Computed values

Crystal	Space group	System	Method	E_strain [meV per atom]	Mean in-plane stress σ_∥ (positive = tensile) [GPa]
ordered GaSe0.75S1.25	P1	+2.4% biaxial strain in the (001) plane, other dimensions held	r2SCAN	5.648	1.461